Computed values

When CdPb3S4 [No. 123] is calculated with DFT-r2SCAN, the directionally averaged hole effective mass (harmonic mean) is 0.133 m_0. When CdPb2S2Se [No. 44] is calculated with TASK, the directionally averaged hole effective mass (harmonic mean) is 0.303 m_0. We ran DFT-r2SCAN on In2AlPAs2 [Pm] (+2% uniaxial strain along [001]) and found that its directionally averaged hole effective mass (harmonic mean) is 0.149 m_0, its strain energy E_s is 3.640 meV per atom and its uniaxial stress (+ tensile, − compressive) is 2.297 GPa. In experiments on CdS (wurtzite, P63mc), the hole mass is 0.8 m_e. When cadmium sulfide [No. 156] is calculated with DFT-PBEsol, the directionally averaged hole effective mass (harmonic mean) is 0.322 m_0.